Calculated properties

* GaSe 4-layer slab, AbbA/BccB/CaaC/BccB stacking, site order: bottom to top, uppercase = anion: rev-vdW-DF2 (remark: not checked against measurements) a (fixed at the monolayer value) 3.783 angstrom, electrostatic potential difference (vacuum above minus vacuum below) -23.7 mV, 2D sheet polarization normal to the plane (positive toward the top) -0.210 pC/m